At the PBEsol on r2SCAN+rVV10 geometries level, a shorted capacitor of polar (Pca21) Hf0.5Zr0.5O2 (001) between W(110) electrodes (8 cation planes thick, ordered alloy, bcc W strained to fit the film, abrupt single-domain model, polarization counted from cubic fluorite, with Y in place of all the outermost cations and 1/2 O removed for each outermost cation at its top interface) (remark: not checked against measurements; such voltages were far off in lab checks, mostly with the wrong sign) shows a (φ_n^top − φ_n^bottom)/e at zero displacement field of 0.14 V.